Relaxed structures from a DFT study of the aqueous cleavage of the Si-O bond of Si(OH)2F-OSiH3 (a cluster model of SiO2) by H3PO4; 4 further explicit waters

They can include metastable forms and fragments. Learned potentials proposed many of the starting structures.

The reactants' complex (1 F, 16 H, 11 O, 1 P and 2 Si atoms, singlet), relaxed in B3LYP-D4 in a continuum of water:
31
pbc="F F F"
O 2.428 -2.013 0.401
Si 1.777 -1.928 -1.071
O 1.906 -0.449 -1.752
F 2.601 -2.971 -1.972
O 0.238 -2.385 -1.165
Si -1.275 -2.566 -0.53
O -1.779 2.514 -0.56
P -0.478 1.675 -0.48
O 0.643 2.778 -0.421
O -0.402 0.701 0.651
O -0.367 0.959 -1.886
O 1.95 0.16 1.845
O 2.973 1.525 -0.273
O -3.927 1.374 0.151
O -2.621 0.096 2.132
H 2.275 -1.259 1.039
H 2.453 0.249 -1.301
H -1.783 -3.89 -0.956
H -1.209 -2.505 0.948
H -2.157 -1.5 -1.05
H -3.592 0.809 0.899
H 1.577 2.405 -0.386
H 0.446 0.385 -1.963
H 1.034 0.398 1.548
H 1.957 0.197 2.813
H 2.882 1.13 0.626
H 3.847 1.943 -0.32
H -2.668 2.036 -0.305
H -4.249 0.754 -0.522
H -1.772 0.242 1.649
H -2.708 -0.866 2.209

The products' complex (1 F, 16 H, 11 O, 1 P and 2 Si atoms, singlet), relaxed in B3LYP-D4 in a continuum of water:
31
pbc="F F F"
O 1.486 0.395 2.1
Si -0.061 -0.006 2.264
O -0.371 -1.606 2.137
F -0.48 0.462 3.735
O 2.288 0.668 -0.444
Si 3.516 -0.106 -1.256
O -2.672 1.153 -0.651
P -1.235 1.288 -0.269
O -0.887 2.822 -0.136
O -1.08 0.721 1.236
O -0.206 0.585 -1.127
O -0.488 -1.987 -1.773
O -3.911 -1.069 0.142
O -1.918 -2.618 0.218
O 1.67 3.318 0.195
H 1.889 0.464 1.194
H 0.177 -2.258 2.603
H 3.609 0.396 -2.649
H 4.76 0.2 -0.516
H 3.282 -1.57 -1.28
H -4.565 -1.327 -0.526
H 0.096 3.038 -0.02
H 1.342 0.615 -0.8
H -0.944 -2.065 -2.626
H -0.383 -1.009 -1.608
H -3.511 -0.212 -0.18
H -2.768 -2.012 0.182
H -1.358 -2.406 -0.635
H -1.368 -2.297 0.987
H 2.082 2.462 -0.056
H 2.012 3.964 -0.441

An intermediate (1 F, 16 H, 11 O, 1 P and 2 Si atoms, singlet), relaxed in B3LYP-D4 in a continuum of water:
31
pbc="F F F"
O 1.217 0.301 -2.151
Si -0.154 0.946 -1.438
O -0.029 2.033 -0.154
F -0.199 2.223 -2.563
O -1.654 0.416 -1.88
Si -2.693 -0.749 -1.348
O -0.011 -1.868 1.851
P 0.743 -1.41 0.581
O 0.971 -2.722 -0.206
O 2.144 -0.832 0.943
O -0.081 -0.389 -0.181
O -0.633 -0.101 3.517
O 2.029 1.625 1.613
O 1.449 -2.348 -2.663
O -1.798 1.742 1.964
H 1.543 0.83 -2.895
H -0.061 2.961 -0.437
H -2.113 -2.106 -1.486
H -3.901 -0.654 -2.203
H -3.083 -0.515 0.063
H -0.247 -1.127 2.558
H 1.2 -2.626 -1.216
H 1.301 1.899 1.002
H -1.064 0.622 2.978
H 0.155 0.301 3.915
H 2.805 2.14 1.341
H 2.161 0.158 1.241
H 1.42 -1.358 -2.619
H 2.359 -2.573 -2.914
H -1.185 1.85 1.2
H -2.591 1.331 1.586

An intermediate (1 F, 16 H, 11 O, 1 P and 2 Si atoms, singlet), relaxed in B3LYP-D4 in a continuum of water:
31
pbc="F F F"
O 0.526 -0.805 2.122
Si 0.476 0.726 1.473
O 1.806 1.727 1.408
F -0.134 1.416 2.875
O 1.218 -0.076 -0.092
Si 2.82 -0.526 -0.389
O -2.894 1.144 -0.916
P -1.409 1.263 -0.905
O -1.001 2.704 -1.402
O -0.862 1.168 0.585
O -0.636 0.202 -1.702
O -0.023 -3.007 0.604
O -3.8 -1.365 -0.479
O 1.536 3.252 -0.968
O -1.526 -2.202 -1.294
H 0.217 -0.865 3.039
H 1.897 2.331 2.16
H 3.394 -0.968 0.895
H 2.763 -1.629 -1.371
H 3.568 0.622 -0.945
H -3.561 -0.404 -0.582
H -0.019 2.926 -1.295
H 0.535 -0.054 -0.888
H 0.178 -2.239 1.195
H -0.442 -3.673 1.171
H -0.944 -2.55 -0.512
H -3.959 -1.493 0.469
H 2.124 2.883 -1.646
H 1.76 2.765 -0.144
H -2.462 -1.98 -0.923
H -1.147 -1.291 -1.542
